Within LAK on r2SCAN geometries, an O atom (bonded to 2 In and 1 Ga; 3.20 Å from the defect) at an O vacancy holding one H (charge +1; as H on metal; the missing O was bonded to 3 In; nearest metals In at 2.0 Å, In at 2.2 Å, In at 2.3 Å, Ga at 3.2 Å and Zn at 3.6 Å) in underdense amorphous InGaZnO4 of density 4.75 g/cm³ (remark: such values missed their lab check; a learned potential made the glass) is found to have an electric quadrupole coupling constant C_Q of the O-17 nucleus of 4.32 MHz.